{"formula": "GaN (wurtzite), Y content 16.7% of cation sites", "case": "no applied stress, one quasirandom Ga40Y8N48 supercell, single-domain homogeneous reversal by way of the h-BN-type structure", "xc": "HSE06 on r2SCAN+rVV10 geometries", "calculated electronic band gap (at the transition state) [eV]": 2.4}
{"formula": "a-InGaZnO4 obtained at a quenching rate of 270 K ps⁻¹", "case": "O atom (of a hydroxyl; neighbours Zn at 1.98 Å (which has 4 O), Zn at 2.03 Å (4 O), In at 2.31 Å (4 O); H at 1.000 Å; 1.0 Å from the defect) at interstitial H (charge -1; as a hydroxyl; nearest metals Zn at 2.5 Å, Ga at 2.6 Å, Zn at 2.6 Å, Ga at 2.8 Å and In at 2.8 Å)", "xc": "LAK on r2SCAN geometries", "remark": "such values missed their lab check; a learned potential made the glass; it may ionize in a larger cell; metals trap two of the electrons, and in HSE06 such forms are almost never as stable as charge +1", "¹⁷O quadrupole coupling constant (C_Q) [MHz]": -4.25, "asymmetry parameter of the nuclear quadrupole interaction": 0.74}
{"formula": "diamond-cubic Ge", "sg": "Fd-3m", "case": "substitutional Ca dopant, q = -2, Ca relaxed off-site to a vacancy–interstitial-like geometry, no electron–phonon scattering, defect density 1e20 cm⁻³, T = 300 K, relaxation time approximation", "xc": "HSE06 (partly with r2SCAN force constants) + T-matrix and Boltzmann transport", "remark": "the same calculation in r2SCAN missed its lab check on dopants that give free carriers; from a small supercell, whose images affect the defect strongly", "phonon frequency f_50 at 50% of the accumulated κph [THz]": 0.85, "phonon MFP Λ at κ_cum/κL = 50% [nm]": 1100}
{"formula": "gas-phase reaction Ta(CF3)F4 → Ta(CF3)F3 + F", "xc": "PBE0-D3(BJ)", "bond dissociation enthalpy at 298 K [kJ mol⁻¹]": 557.9, "ΔS(298 K, 1 bar) for the reaction [J/(mol K)]": 150}
{"formula": "Si–H bond breaking by F⁻ attack on Si(GeH3)F2-H in water (cluster model for SiGe)", "case": "3 additional explicit water molecules, 1 M etchant, associative pathway, not the lowest path found", "xc": "ωB97M-V/C-PCM//B3LYP-D4", "remark": "this method missed its lab check; rough, as a constrained structure stands in for a saddle", "ΔG‡ at 25 °C (maximum rise in G from the reactants or any prior minimum) [kJ mol⁻¹]": 89.3}
{"formula": "Hf1 O4 Si1", "sg": "I4_1/amd", "case": "Hf-site La, charge -1, atom: Hf with 8 O at 2.10 to 2.38 Å, 3.6 Å from the defect", "xc": "r2SCAN ΔSCF", "remark": "such values missed their lab check, which had only other elements; the frozen core may make Hf's shifts 10 to 20% too large", "Hf 4f core-level shift relative to the perfect crystal [eV]": -0.31, "Hf 4f initial-state CLS vs. defect-free bulk [eV]": -0.32, "ΔEB(Hf 4f) due to final-state effects (vs. the pristine host) [eV]": 0.01}
{"formula": "polar orthorhombic (Pca21) HfO2 with N on 1.56% of the anion sites and F on 1.56% of the anion sites", "case": "no external stress, supercell composition Hf32O62NF", "xc": "r2SCAN+rVV10", "effective coordination number of fluorine": 3.0, "mean bond length around F [Å]": 2.240}
{"formula": "HexSH adsorbed on TiN(111), with a full layer of NH in the places of the next N", "case": "coverage 0.68 × 10¹⁴ cm⁻², molecular state", "xc": "r2SCAN+rVV10", "remark": "an idealized termination", "surface deformation energy [eV]": 0.04, "E_def(adsorbate) [eV]": 0.01, "interaction energy of adsorbate and substrate frozen in their adsorbed geometries [eV]": -0.77, "change in nonlocal dispersion energy on adsorption [eV]": -0.50}
{"formula": "polar dissociation of an isolated TiF(NH3) molecule to Ti(NH3)⁺ and F⁻ by electron impact", "xc": "PBE0-D3(BJ)//ωB97X-D3(BJ)", "remark": "not checked against measurements; a ground state's spin is unsure", "thermochemical threshold at 0 K [eV]": 8.11}
{"formula": "polar orthorhombic (Pca21) Hf0.5Zr0.5O2 with Y on 6.25% of the cation sites and compensating vacancies on 1.56% of the O sites", "case": "(111) film at -3% biaxial strain, one quasi-random Hf15Zr15Y2O63 cell", "xc": "r2SCAN+rVV10", "remark": "not checked against measurements", "mean strain-clamped static permittivity, electronic plus ionic": 22.8, "out-of-plane static dielectric constant at fixed strain": 23.5, "tr(ε∞)/3": 4.83, "static dielectric constant for E ∥ a (long axis), clamped cell": 18.9, "clamped static relative permittivity along b": 22.7, "static dielectric tensor component ε33 at fixed strain, with 3 along the polar axis c": 26.6}
{"formula": "pristine Mo(110)", "case": "surface Mo atom (bonded to 10 Mo, and to Si of the adsorbate; 0.1 Å above the adsorbate-free surface's top heavy atom) beside the adsorbed product of the step SiH3* → SiH2* + H* (earlier: SiH4 dissociates at its bond to H), at a coverage of 0.89/nm²", "xc": "r2SCAN on r2SCAN+rVV10 geometries", "remark": "the product may have lower forms", "Q_Bader of Mo (ground state) [e]": 0.08, "final-state Bader charge of Mo, including the core-hole charge [e]": -0.36}
{"formula": "amorphous TiO2 surface bearing 4.1 OH groups per nm²", "case": "tricarbonyl(trimethylenemethane)ruthenium adsorbed, 1.46 nm² supercell", "xc": "transition-state theory on r2SCAN+rVV10", "remark": "not checked against measurements; one patch of a glass that a learned potential made", "Arrhenius E_des for intact molecular desorption at 250 °C [eV]": 0.73, "log10 A (s⁻¹), molecular desorption, 250 °C": 17.2, "log10 of the rate constant for non-dissociative desorption in s⁻¹ at 150 °C": 8.5, "log10 of the rate constant for non-dissociative desorption in s⁻¹ at 250 °C": 10.2, "log10 of the rate constant for non-dissociative desorption in s⁻¹ at 350 °C": 11.3, "log10 of the rate constant for non-dissociative desorption in s⁻¹ at 450 °C": 12.1}
{"formula": "decomposition of adsorbed CHNH2 to adsorbed NH2 and adsorbed CH on Al/Co-terminated CoAl(110)", "xc": "harmonic transition-state theory on RPBE//rev-vdW-DF2", "log10(kf/s⁻¹) at 200 °C": 9.2, "log10(kf/s⁻¹) at 300 °C": 10.0, "log10(kf/s⁻¹) at 400 °C": 10.6, "log10 of the backward rate constant in site⁻¹ s⁻¹ at 300 °C and unit coverages": 3.8}
{"formula": "GaN (wurtzite), In content 8.33% of cation sites", "case": "fully relaxed, single Ga44In4N48 SQS", "xc": "LDA", "remark": "the same calculation in r2SCAN+rVV10 missed its lab check", "ε∞ perpendicular to c": 5.84, "high-frequency relative permittivity ε∞ along c": 6.02}
{"formula": "F-containing amorphous HfO2 (restructured, HF uptake of 6.7 molecules nm⁻²)", "case": "removal of one surface atom as HfF4(g), 1.20 nm² surface cell", "xc": "r2SCAN+rVV10", "remark": "not checked against measurements; a rebuilt layer, which a real surface needn't reach; an upper bound; one patch of a glass that a learned potential made", "removal energy at the easiest site found, with any ligands taken from the surface [eV]": 3.28}
{"formula": "decomposition of adsorbed Al(CH3)ClI to adsorbed AlClI and adsorbed CH3 on Al/Sc-terminated Al3Sc(111)", "xc": "rev-vdW-DF2", "remark": "this method puts whole depositions too far uphill", "reaction energy at infinite separation of the adsorbed species [eV]": 0.46}
{"formula": "Ta3Be2", "sg": "P4/mbm", "case": "r2SCAN structure", "xc": "PBEsol + Boltzmann transport with a constant mean free path", "remark": "the same calculation in r2SCAN missed its lab check", "effective carrier density derived from the magnitude of the averaged Hall coefficient at 295 K [×10²² cm⁻³]": 3.70, "295 K Hall mobility per nm of MFP [cm²/Vs]": 1.79}
{"formula": "CH2CH(ads) → CH2C(ads) + H(ads) on tetragonal MoSi2(110) (Mo/Si termination)", "xc": "harmonic transition-state theory on r2SCAN+rVV10//rev-vdW-DF2", "remark": "the same calculation in rev-vdW-DF2 missed its lab check on barriers", "log10(kf/s⁻¹) at 200 °C": 9.2, "log10(kf/s⁻¹) at 300 °C": 9.9, "log10(kf/s⁻¹) at 400 °C": 10.4, "log10 of the backward rate constant in site⁻¹ s⁻¹ at 300 °C and unit coverages": 5.5}
{"formula": "gaseous RuOBr2", "case": "name: dibromooxoruthenium", "xc": "ωB97M-V//ωB97X-D3(BJ)", "remark": "a ground state's spin is unsure", "Br 4p AO contribution to the ionized MO (vertical ionization) [%]": 51, "Ru 4d AO contribution to the ionized MO (vertical ionization) [%]": 49, "RMS radius of the orbital vacated by vertical ionization [Å]": 1.9}
{"formula": "the gas-phase ion-pair formation e⁻ + PMe2(NHtBu) → PMe2⁻ + NHtBu⁺ (rearranged) + e⁻", "xc": "ωB97M-V//ωB97X-D3(BJ)", "remark": "not checked against measurements", "thermochemical threshold at 0 K [eV]": 7.59}
{"formula": "amorphous In-Ga-Zn-O (In:Ga:Zn = 2:1:3)", "case": "Zn atom (neighbours O at 2.00, 2.01 and 2.08 Å; H at 1.58 Å; nearest metal Zn at 3.08 Å; 1.58 Å from the defect) at interstitial H (charge -1; as H on metal; nearest metals Zn at 1.6 Å, Zn at 1.9 Å, Zn at 2.8 Å, Zn at 3.0 Å and In at 3.1 Å)", "xc": "r2SCAN", "remark": "not checked against measurements; a learned potential made the glass; the structure isn't a minimum in HSE06; usually not the lowest form at this charge; without the cell's charged background, about 0.2 eV higher per unit of positive charge; with the core hole its sign may differ", "initial-state zinc 1s core-electron binding energy minus its mean value in the film without defects [eV]": 0.91, "Zn 1s binding energy shift without final-state effects, relative to the same atom in the absence of the defect [eV]": 0.38}
{"formula": "α-cristobalite SiO2(101) with 4.9 single silanols per nm²", "case": "C atom (bonded to H, 2 C and La; one of 15 alike) of intact adsorbed LaCp3, coverage 0.61 per nm²", "xc": "HSE06 ΔSCF on r2SCAN+rVV10 geometries", "remark": "not checked against measurements; less sure, as electrons probably drifted into a level that the hole pulls down", "core-level C 1s binding-energy shift (relative to C bonded to H, 2 C and La in gaseous LaCp3) [eV]": -0.51}
{"formula": "Si36O75H6 model of amorphous SiO2 with a 1:6 OH-to-Si ratio", "case": "reaction Si-OH + HF → Si-F + H2O of one molecule with one Si-OH bond, at one typical 1.61 Å bond of the attacked SiO4 unit, leaving O attached to 1 H and 1 Si, its other bond at 124° to this one", "xc": "r2SCAN+rVV10", "remark": "the glass is a bond-switching model; the highest of 2 saddles", "ΔZPE‡ relative to the separated gas molecule and glass host [eV]": 0.03}
{"formula": "dissociative electron capture by gaseous LaFCl2 to give LaFCl + Cl⁻", "xc": "r2SCAN-D4//ωB97X-D3(BJ)", "remark": "not checked against measurements", "thermochemical threshold at 0 K [eV]": 1.71}
{"formula": "the reaction AlF* + H* → Al* + HF* on Al/Ir-terminated IrAl(110)", "xc": "rev-vdW-DF2", "remark": "this method missed its lab check; no saddle was found on the path; the top lies below the separated reactants or products", "energy barrier of the proposed pathway from the isolated adsorbed reactants [eV]": 2.52}
{"formula": "rhodium cluster (n = 4) on a bare TaC(100) substrate", "case": "before reaction with the surface", "xc": "RPBE", "remark": "the same calculation in r2SCAN+rVV10 missed its lab check", "energy of the heaped or upright form less the flat-lying form [eV]": 0.68}
{"formula": "gaseous Ta(OMe)", "case": "name: methoxotantalum", "xc": "ωB97M-V//ωB97X-D3(BJ)", "proportion of Ta 5d character in the extra electron's orbital in the optimised anion structure [%]": 85, "excess-electron orbital weight outside the occupied free-atom shells (relaxed anion) [%]": 11, "excess-electron orbital RMS radius (optimised anion) [Å]": 1.7}
{"formula": "Y,Ge-codoped polar orthorhombic (Pca2_1) ZrO2 with Y on 6.25% and Ge on 3.12% of the cation sites and compensating vacancies on 1.56% of the O sites", "case": "zero external stress, single Zr29Y2GeO63 SQS cell, concerted ferroelectric switching via tetragonal geometry", "xc": "HSE06 on r2SCAN+rVV10 geometries", "calculated electronic band gap (at the transition state) [eV]": 5.2}
{"formula": "GaN (wurtzite), B content 4.17% of cation sites", "case": "(0001) epitaxial film, -1% biaxial strain, alloy modeled by one Ga46B2N48 SQS", "xc": "r2SCAN+rVV10", "Bader charge of Ga (average) [e]": 1.67, "Bader charge of B (average) [e]": 2.21, "Bader charge of N (average) [e]": -1.69}
{"formula": "gas-phase dissociation GeCl3(SMe)⁻ → GeCl2(SMe)⁻ + Cl", "xc": "ωB97M-V//ωB97X-D3(BJ)", "remark": "not checked against measurements", "E_diss at 0 K [eV]": 2.01}
{"formula": "the gas-phase dissociative electron attachment e⁻ + TaCl4(NEt2) → TaCl4⁻ + NEt2", "xc": "ωB97M-V//ωB97X-D3(BJ)", "remark": "not checked against measurements; a ground state's spin is unsure", "thermochemical threshold at 0 K [eV]": 1.28}
{"formula": "Si0.5Ge0.5(100)-(2×1) slab with every dimer atom bonded to a single H", "case": "etch step H2O2(g) → H2O (near the surface, with no covalent bond to it) + O (on the site's own Si and its neighbour Ge), with the surface's Si-Ge (the named bond) parted (the first reaction of H2O2 near the Si-Ge dimer bond of (*Ge)(*GeH)(*Si)SiH), one Si at the site coordinated before the step to H at 1.49 Å, Si at 2.36 Å and Ge at 2.40 and 2.45 Å, 1.22 nm² simulation cell", "xc": "r2SCAN+rVV10", "remark": "one random arrangement of the alloy", "O···O separation in the transition state, a bond that is broken [Å]": 1.70, "ω_imag at the TS, lower bound on its absolute value [cm⁻¹]": 385}